Simulation summary

Crystal	Space group	Method	Result
Sc2RhPd	P4/mmm	r2SCAN	Im ε_inter at ħω = 3 eV 5.5; Im ε_inter at ħω = 5 eV 13
K2CaSi4O10	P-1	r2SCAN	electron density-of-states effective mass 0.53 m₀; 300 K effective density of conduction-band states N_C 9.6e+18 cm^-3; E_CB2 − E_CB1 1.48 eV; effective mass of a hole (m*_h) 17 m₀; effective hole mass for density of states calculations 13 m₀; N_V (300 K) 1.2e+21 cm^-3